{"compound": "CuPt-ordered In0.5Al0.5P", "space_group": "#160", "method": "GGA-PBEsol", "Debye temperature (elastic) [K]": 374.5}
{"compound": "tetragonal HfTeF2", "space_group": "#123", "method": "TPSS", "elastic tensor component C33 [GPa]": 255.5, "elastic tensor component C44 [GPa]": 22.03, "ν_VRH": 0.295, "longitudinal acoustic velocity (polycrystalline average) [km s⁻¹]": 4.760, "polycrystalline transverse sound velocity [km s⁻¹]": 2.568, "Debye temperature (elastic) [K]": 297.3}
{"compound": "monoclinic Ga2Al2N3Sb", "space_group": "#6", "system": "ε_biax = -2.25% in the (001) plane", "method": "GGA-PBEsol", "V/N [Å³/atom]": 14}
{"compound": "ScInSe2Te", "system": "sheet", "method": "GGA-PBEsol", "calculated band gap E_g [eV]": 0.3}
{"compound": "monoclinic ordered GeS0.25Te0.75", "space_group": "#6", "system": "+4.5% biaxial strain parallel to (010), zero out-of-plane strain", "method": "r2SCAN+rVV10", "hole effective mass (harmonic mean over directions) [m₀]": 0.200, "average in-plane stress (tensile positive) [GPa]": 1.314}
{"compound": "ZrTa2WC4", "space_group": "Cmmm", "system": "+1% biaxial strain in the (010) plane", "method": "GGA-PBEsol", "DOS within ~0.2 eV of E_F [states/eV per atom]": 0.314}
{"compound": "L10 PtNi", "space_group": "P4/mmm", "system": "at 8 GPa", "method": "GGA-PBEsol", "V/N [Å³/atom]": 12}
{"compound": "orthorhombic MgMn2Se3", "space_group": "#63", "system": "ε_biax = +3% in the (001) plane", "method": "DFT-LDA", "total magnetic moment per atom [Bohr magnetons per atom]": 0.0}
{"compound": "rutile-type VF2", "system": "ε_biax = +0.5% in the (001) plane", "method": "WC+U", "maximum local spin moment [Bohr magnetons]": 2.475}
{"compound": "trigonal ordered Ge0.25Si0.75O2", "space_group": "#150", "system": "P321 chemical order, 50% hetero-pairs", "method": "rigid-ion Morse (force field)", "energy relative to the P3 ordering [meV per atom]": 0.051}
{"compound": "hexagonal ordered W0.5Mo0.5Se2", "space_group": "#187", "system": "+1.5% biaxial strain parallel to (0001), zero out-of-plane strain", "method": "DFT-LDA", "energy relative to the unstrained structure [meV per atom]": 6.032, "average in-plane stress (tensile positive) [GPa]": 3.494}
{"compound": "monoclinic TaW2Mo", "space_group": "#10", "method": "WC", "DOS within ~0.2 eV of E_F [states/eV per atom]": 0.380, "average v_F [10⁵ m/s]": 7.763}
{"compound": "hexagonal Ti6GaPb", "space_group": "#187", "method": "PET-OMat-S (machine-learned potential)", "Voigt–Reuss–Hill shear modulus [GPa]": 35.00, "Young's modulus (Voigt–Reuss–Hill average) [GPa]": 95.09, "elastic tensor component C11 [GPa]": 153.7, "elastic tensor component C12 [GPa]": 108.8, "elastic tensor component C13 [GPa]": 72.84, "elastic tensor component C33 [GPa]": 192.8}
{"compound": "cubic GdRuSi3", "space_group": "#221", "method": "PBE+U", "ΔH_f [eV per atom]": -0.5}
{"compound": "pyrite-type RuS2", "system": "under uniaxial strain of -4.5% in the [111] direction", "method": "GLLB-SC", "calculated band gap E_g [eV]": 1.4, "experiment": "unstrained RuS2 (laurite, Pa-3): band gap 1.4 eV (approximate value)"}
{"compound": "triclinic Hf4SO7", "space_group": "#1", "system": "under uniaxial strain of -1% in the [010] direction", "method": "GGA-PBE", "calculated direct gap E_g,dir [eV]": 3.438}
{"compound": "tetragonal ordered InP0.125As0.875", "space_group": "#121", "system": "P = 2 GPa", "method": "GGA-PBEsol", "V/N [Å³/atom]": 27}
{"compound": "trigonal CoAl2", "space_group": "#164", "method": "GGA-PBEsol", "V/N [Å³/atom]": 13}
{"compound": "tetragonal ordered In0.5Al0.5N", "space_group": "#123", "method": "MACE-MPA-0 (machine-learned potential)", "V/N [Å³/atom]": 11}
{"compound": "orthorhombic ordered SrZr0.5Ti0.5O3", "space_group": "#38", "method": "GGA-PBE", "remark": "doubtful", "hole effective mass (harmonic mean over directions) [m₀]": 1.436}
{"compound": "monoclinic In2GaN3", "space_group": "#6", "method": "GGA-PBEsol", "unit-cell parameter a [Å]": 5.926, "b lattice parameter [Å]": 3.398, "c lattice constant [Å]": 8.365, "ρ_calc [g/cm3]": 6.729, "average nearest-neighbor distance [Å]": 2.034, "β (conventional cell) [deg]": 90.36}
{"compound": "monoclinic PtPd3GeSi3", "space_group": "#6", "method": "GGA-PBEsol", "V/N [Å³/atom]": 15}
{"compound": "YLuTa2O8", "space_group": "P2", "method": "DFT-LDA", "⟨d_NN⟩ (Lu site, 8-fold coordination) [Å]": 2.283}
{"compound": "tetragonal CsPbBr3", "space_group": "#140", "method": "DFT-LDA", "calculated direct gap E_g,dir [eV]": 1.599}
{"compound": "cubic Mn", "space_group": "#229", "method": "PW91", "remark": "not the ground state", "total magnetic moment per atom [Bohr magnetons per atom]": 0.9}
{"compound": "ZrPtSe2Te2", "system": "isolated sheet, isotropic in-plane strain of +3%", "method": "GGA-PBEsol", "remark": "doubtful", "valence band maximum below the vacuum level [eV]": 5.0}
{"compound": "Sc2InN3", "space_group": "P-3m1", "method": "PET-MAD-S 1.6 (machine-learned potential)", "V/N [Å³/atom]": 12}
{"compound": "Sb2Te3", "system": "isolated sheet, isotropic in-plane strain of +1.5%", "method": "GGA-PBE", "electron affinity (EA) [eV]": 4.6}
{"compound": "Sc3YAl2N6", "space_group": "Cm", "method": "GGA-PBE", "remark": "doubtful: it includes the strain energy of another functional's geometry", "ΔH_f [eV per atom]": -1.6}
{"compound": "monoclinic CoNi3Cu2Sn2", "space_group": "#6", "system": "ε_biax = +2.4% in the (010) plane", "method": "GGA-PBEsol", "total magnetic moment per atom [Bohr magnetons per atom]": 0.1}
{"compound": "SnO", "system": "isolated sheet, +1.2% uniaxial strain along the shortest lattice vector", "method": "HSEsol", "calculated band gap E_g [eV]": 3.9}
{"compound": "hexagonal ZrReS2Te2", "space_group": "#187", "system": "P = 2 GPa", "method": "DFT-LDA", "DOS within ~0.2 eV of E_F [states/eV per atom]": 0.933}